DFT results

Task: estimate the hybrid DFT (HSE06) result for an Au_i center in low quartz (silicon(IV) oxide) (charge 0, spin 1/2, about C1 symmetry, nucleus: Si with 4 O at 1.62 to 1.71 Å and 1 Au at 2.42 Å, 2.42 Å from the atom with the most spin) (remark: this charge is never the stable one; the isotropic part lacks core polarization).
Answer: ²⁹Si HFC Axx (principal value of smallest magnitude) -45.3 MHz, ²⁹Si hyperfine parameter A2 (principal values ordered by magnitude) -47.2 MHz and silicon-29 hyperfine interaction along the principal axis of strongest coupling -68.5 MHz

Task: estimate the hybrid DFT (HSE06) result for an As_N center in β-trisilicon tetranitride (charge -1, spin 1/2, on the N site with 3 Si at a mean 1.74 Å, about C1 symmetry, nucleus: Si with 4 N at 1.72 to 1.80 Å and 1 Si at 2.44 Å, 2.44 Å from the atom with the most spin) (remark: this charge is never the stable one; the isotropic part lacks core polarization).
Answer: ²⁹Si HFC Axx (principal value of smallest magnitude) -16.7 MHz, ²⁹Si hyperfine parameter A2 (principal values ordered by magnitude) -16.8 MHz and silicon-29 hyperfine interaction along the principal axis of strongest coupling -67.6 MHz